{"compound": "Si: the Si(001) surface with 1 F, 1 Si and 1 H added, structure 91bb18", "method": "PBEsol", "energy from the start [eV]": -0.61}